DFT results

ScBiO₃ [Cc, No. 9], +3% (001) biaxial strain / DFT (r2SCAN) / energy relative to the unstrained structure 12.14 meV atom⁻¹ / average in-plane stress (tensile positive) 4.552 GPa
Ga₂PN [P4/mmm, No. 123], +2.4% (001) biaxial strain / OFR2 (remark: doubtful) / energy relative to the unstrained structure 11.06 meV atom⁻¹
AgAlSTe [Cc, No. 9] / rev-vdW-DF2 (remark: doubtful) / reciprocal of the direction-averaged inverse hole effective mass 0.352 m_e
MgHg₂Zn₃Se₆ [P3m1, No. 156] / r²SCANh / theoretical minimum direct energy gap 1.206 eV
Sc2InGaO6 [P-3m1] / RS-DDH / theoretical minimum direct energy gap 4.130 eV
AgLi₂PS₄ [I4̄2m, No. 121] / DFT (PBEsol) / low-frequency dielectric constant 8
BaPdCdGa [R3m, No. 160], ε_[0001] = +1%, uniaxial / vdW-DF3-opt2 / theoretical electronic band gap 0.0 eV
BiSb₃O₈ [C2, No. 5], +1% (001) biaxial strain / DFT (r2SCAN) / lowest q = 0 optical phonon frequency ν_opt (minus sign if imaginary) 58.35 1/cm / direction-averaged optical dielectric constant 4.897 / direction-averaged n(0) 2.213
Ga₂Al₄P₃As₃ [P3m1, No. 156] / hybrid DFT (HSE06) / theoretical minimum direct energy gap 2.216 eV
Cu₂AuIn [P4/mmm, No. 123] / HISS / D(E) averaged from about 0.2 eV below to about 0.2 eV above E_F 0.204 states/eV per atom / average v_F 13.99 10⁵ m/s / isotropic shear modulus μ (Hill approximation) 41.92 GPa / Young's modulus E in the Hill approximation 112.5 GPa / elastic modulus C11 174.3 GPa / elastic modulus C12 78.84 GPa
CsSiH3 [P21/m] / DFT (r2SCAN) (remark: without LO-TO splitting) / top zone-centre optical mode 1955 1/cm
PbZn₅S₄Te₂ [Cm, No. 8], in the unit cell of HgZn₅S₄Te₂ / hybrid DFT (HSE06) / theoretical electronic band gap 2.0 eV